Mo segregant at the coincidence interface between Ir(111) and β-Si<sub>3</sub>N<sub>4</sub>(0001), solute at an Ir site, 1.0 Å from the interface plane, 1.60 nm² of interface per solute atom, matching 25:3 surface unit cells, rotated 30°, Si<sub>3</sub>N<sub>4</sub> at 3.2% and 3.2% strain; DFT-r2SCAN (remark: not checked against measurements; an idealized interface, with no sites tried inside the Si3N4); segregation energy from a substitutional site in bulk Ir (negative if bound): -0.26 eV
Ta at the coincidence interface of Ir(111) with bcc Ta(110), one solute atom per 0.77 nm², matched at 6:5 surface cells, rotated by 19.5°, Ta strained by 0.8% and -1.3%; DFT-r2SCAN (remark: not checked against measurements; an idealized interface, with no sites tried inside the Ta); segregation energy from a substitutional site in bulk Ir (negative if bound) (most stable site): 0.11 eV
sulfur at the coincidence-lattice interface of iridium (111) with the nitrogen-terminated (0001) face of WC-type TaN, lowest-energy interstitial site, 1 solute per 1.02 nm², 16:13 surface-cell coincidence, twist 13.9°, TaN strain 2.7% and 2.7%; DFT-r2SCAN (remark: not checked against measurements; an idealized interface, with no sites tried inside the TaN); segregation energy from a substitutional site in bulk Ir (negative if bound): -2.38 eV
In at the Ir/TiN coincidence phase boundary with (111) planes facing each other and Ti-terminated TiN, area per solute 1.02 nm², supercell with 16:13 surface cells, rotation angle 13.9°, in-plane strains in TiN of 0.8% and 0.8%; RPBE (remark: not checked against measurements; an idealized interface, with no sites tried inside the TiN); segregation energy from a substitutional site in bulk Ir (negative if bound) (most stable site): -0.39 eV
Zr at the coincidence interface of Ir(111) with Si-terminated 3C-SiC(111), one solute atom per 0.77 nm², matched at 4:3 surface cells, rotated by 30°, SiC strained by 1.9% and 1.9%; DFT-r2SCAN (remark: not checked against measurements; an idealized interface, with no sites tried inside the SiC); segregation energy from a substitutional site in bulk Ir (negative if bound) (most stable site): -0.85 eV
Ta at the Ir/SiO<sub>2</sub> coincidence phase boundary, (111) plane of Ir against the O-terminated (0001) plane of α-quartz SiO<sub>2</sub>, lowest-energy interstitial site, 1 solute per 0.83 nm², 13:4 surface-cell coincidence, twist 13.9°, SiO<sub>2</sub> strain -0.4% and -0.4%; DFT-r2SCAN (remark: not checked against measurements; an idealized interface, with no sites tried inside the SiO2; the partner has distorted; may depend strongly on the coverage); segregation energy from a substitutional site in bulk Ir (negative if bound): -2.46 eV